Computed values

With HSE06 ΔSCF on r²SCAN+rVV10 geometries, we obtain for a surface Si atom (bonded to 3 Si, and to Si of the adsorbate; 0.1 Å above the adsorbate-free surface's top heavy atom) beside the adsorbed product of the step Si-H* + SiH(NMe2)3 → Si-SiH(NMe2)2* + HNMe2 on 2×1-reconstructed Si(100) slab with both atoms of every dimer singly H-terminated (areal coverage of 0.85 per square nanometer) (remark: its lab check passed, but had no case like this; the product may have lower forms) a Si 2p3/2 core-electron binding energy (CEBE) from the adsorbate-free substrate's vacuum level on a scale anchored to one measured line of 103.89 eV and a Si 2p3/2 relative binding energy (substrate line set to zero) of -0.02 eV.

With r²SCAN+rVV10, we obtain for a hexagonal wurtzite Zn0.67Mg0.33O(0001) slab between the N-terminated (111) surfaces of two TiN electrodes shorted together (8 cation monolayers, zigzag-chain minority-cation order, rs-TiN epitaxially strained to the film, abrupt interfaces, single-domain state, values for the interface that P points toward) (remark: not checked against measurements; the electrode is strained by up to 6.1%; an electrode reconstructed) an areal number density of film Zn to electrode N contacts of 7.3 per nm², a minimum Zn(film)–N(electrode) interatomic distance d_min of 2.06 Å, an average length of interfacial contacts between Zn atoms of the film and N atoms of the electrode of 2.14 Å, an areal number density of film Mg to electrode N contacts of 7.3 per nm², a minimum Mg(film)–N(electrode) interatomic distance d_min of 2.29 Å and an average length of interfacial contacts between Mg atoms of the film and N atoms of the electrode of 2.31 Å.

Calculations on a Cl atom (in Cl2Hf; bonded to Hf; one of 2 alike) of the adsorbed product of the step O-H* + O-HfCl3* → (O)2HfCl2* + HCl (earlier: HfCl4 binds at O-H and loses Cl as HCl) on amorphous InGaZnO4 with 6.9 OH per nm² (coverage 0.86 per nm²) with r²SCAN ΔSCF on r²SCAN+rVV10 geometries (remark: not checked against measurements; one small patch, and a learned potential made the glass; the surface is metastable, as it has a lower form; the product may have lower forms) yield a Cl 2p3/2 binding energy shift relative to Cl bonded to Hf in gas-phase HfCl4 of -2.60 eV, an initial-state contribution to the chlorine 2p3/2 chemical shift from chlorine bonded to hafnium in HfCl4 vapour of -1.85 eV and an electronic relaxation part of the chlorine 2p3/2 XPS shift, referenced to Cl attached to Hf in HfCl4 vapour of -0.75 eV.

Calculations on the reaction O-[C3H9Si]* + MoO2Cl2 → O-MoO2Cl* + [C3H9Si]Cl at a full inhibitor layer of (dimethylamino)trimethylsilane (bound by SiMe3(NMe2) + H* → SiC3H9* + C2H7N; 3.0 per nm²) on hydroxylated monoclinic ZrO2(-111) with 4.5 bridging OH nm⁻² (surface cell area 1.33 nm²) with r²SCAN+rVV10 yield a reacting Si-Cl distance at the transition state of 2.41 Å, a reacting Mo-O distance at the transition state of 1.86 Å, a reacting Si-O distance at the transition state of 1.91 Å and a reacting Mo-Cl distance at the transition state of 2.52 Å.

With RPBE, we obtain for off-center C on the Cu site in Cu2Al3 (space group P-3m1, No. 164) (remark: not checked against measurements; may depend on the cell's size) an E_f − E_f,min for C sites, Cu-rich limit bounded by zero native defect formation energy of 0.00 eV, an E_f − E_f,min for C sites, Al-rich limit bounded by zero native defect formation energy of 0.00 eV and a defect formation energy relative to the lowest-energy C site, with chemical potentials halfway between their extremes of 0.00 eV.

Calculations on a surface W atom (bonded to 10 W, and to C of the adsorbate; level with the adsorbate-free surface's top heavy atom) beside intact adsorbed acetic acid on pristine W(110) (areal coverage of 0.88 per square nanometer) with r²SCAN+rVV10 (remark: at best metastable, as a reacted form is lower) yield a shortest W-W bond distance of 2.69 Å, a largest bonded W–W distance of 3.33 Å and a length of the W-C bond to the adsorbed species of 2.20 Å.

Calculations on an O atom (in C3H9O3Si; bonded to C and Si; accepting an H bond from O; one of 3 alike) of the adsorbed product of the step O-H* + SiPh(OMe)3 → O-Si(OMe)3* + C6H6 on α-cristobalite SiO2(101) surface with 4.9 single silanol groups per nm² (areal coverage of 0.61 per square nanometer) with PBEsol ΔSCF on r²SCAN+rVV10 geometries (remark: its lab check passed, but had no case like this; the product may have lower forms) yield an O 1s core-electron binding energy (CEBE) from the adsorbate-free substrate's vacuum level on a scale anchored to one measured line of 538.60 eV and an O 1s relative binding energy (substrate line set to zero) of 0.66 eV.

Calculations on one Rh atom on free-standing graphene with a six-atom hole (one ring) whose 6 rim atoms each carry one F with rev-vdW-DF2 on r²SCAN+rVV10 geometries (remark: the same calculation in r2SCAN+rVV10 missed its lab check; a lower state that displaces an atom of the sheet isn't counted) yield a depth of the deepest binding site below the free-atom energy (positive if bound) of 2.13 eV and an energy at the most stable site relative to an adatom on the pristine sheet of -0.36 eV.